| crystal | space group | case | method | remark | Hf-177 isotropic HFCC [MHz] | ¹⁷⁷Hf dipolar HFC A_dip (A∥ = A_iso + 2A_dip) [MHz] |
|---|---|---|---|---|---|---|
| monoclinic hafnium oxide | P21/c, #14 | Sn_Hf–Ti_Hf pair, charge +1, spin 1/2, about C1 symmetry, nucleus: Hf with 7 O at 2.03 to 2.23 Å, 2.23 Å from the atom with the most spin | DFT-HSE06 | hardly checked against measurements for such a metal; the isotropic part lacks core polarization | -13.8 | -0.67 |